{"formula": "La₈CoIrAu₂", "sg": "P2/m", "case": "197Au Mössbauer spectroscopy", "xc": "r2SCAN", "quadrupole splitting (Au) [mm/s]": -2.52, "field gradient Vzz (Au) [×10²¹ V/m²]": -23.7, "field gradient's asymmetry (Au)": 0.03}
{"formula": "Ta₂RhPt", "sg": "I4/mmm", "xc": "r2SCAN", "field gradient Vzz (Ta) [×10²¹ V/m²]": 1.38, "quadrupole coupling size (Ta) [MHz]": 106, "highest NQR line (Ta) [MHz]": 22.6}
{"formula": "HfNiPtZn", "sg": "I-4m2", "xc": "r2SCAN", "field gradient Vzz (Pt) [×10²¹ V/m²]": -13.5, "field gradient's asymmetry (Pt)": 0.00}
{"formula": "IrSe2Br12", "sg": "C2/m", "xc": "r2SCAN+rVV10", "field gradient Vzz (Ir) [×10²¹ V/m²]": 25.5, "field gradient's asymmetry (Ir)": 0.96, "quadrupole coupling size (Ir) [MHz]": 504, "highest NQR line (Ir) [MHz]": 288}
{"formula": "La₆IrCl₁₁", "sg": "C2/m", "case": "193Ir Mössbauer spectroscopy", "xc": "r2SCAN+rVV10", "quadrupole splitting (Ir) [mm/s]": 15.29, "field gradient Vzz (Ir) [×10²¹ V/m²]": 99.1, "field gradient's asymmetry (Ir)": 0.07}
{"formula": "NiVO₃", "sg": "P-1", "xc": "r2SCAN", "slowest magnon speed [km/s]": 15}
{"formula": "Sr₂PO₃N", "sg": "Pnma", "case": "conduction electrons", "xc": "HSE06+SOC", "highest power factor over relaxation time (with a coefficient of at least 100 microvolt per K, 900 K) [×10¹⁰ W/(m K² s)]": 14}
{"formula": "CaBr₂·6H₂O", "sg": "P321", "xc": "r2SCAN+rVV10", "rms displacement at 298 K (Ca, c) [Å]": 0.109, "rms displacement at 298 K (Ca, perpendicular to c) [Å]": 0.121, "rms displacement at 298 K (O, c) [Å]": 0.161, "rms displacement at 298 K (O, perpendicular to c) [Å]": 0.138, "rms displacement at 298 K (H, c) [Å]": 0.230, "rms displacement at 298 K (H, perpendicular to c) [Å]": 0.197}
{"formula": "Pd3Au2Sn2", "sg": "C2/m", "xc": "r2SCAN", "field gradient Vzz (Au) [×10²¹ V/m²]": -8.50, "field gradient's asymmetry (Au)": 0.18, "quadrupole coupling size (Au) [MHz]": 112, "highest NQR line (Au) [MHz]": 56.5}
{"formula": "Ca₂LuNbO₆", "sg": "P2₁/c", "xc": "r2SCAN", "electron polaron mass [m_e]": 2.4}
{"formula": "L21 Fe₂CrSi", "xc": "r2SCAN", "mean Bader charge (Si) [e]": -0.02}
{"formula": "Mg₅MnSb₄", "sg": "P3m1", "xc": "r2SCAN+SOC", "orbital moments (spins along a, Mn) [μB]": 0.031, "orbital moments (spins along [0.50 1 0.14], Mn) [μB]": 0.026}